Computed values

PBE predicts that AgLiF6 [Fm-3m] has a net magnetic moment μ of 0.00 Bohr magnetons per atom.